{"formula": "PdIn2", "sg": "R-3m, #166", "xc": "HSE06", "heat of formation [eV atom⁻¹]": -0.36}
{"formula": "TiVGe", "sg": "P4/nmm", "xc": "HSE06", "remark": "doubtful: it includes the strain energy of another functional's geometry", "heat of formation [eV atom⁻¹]": -0.69}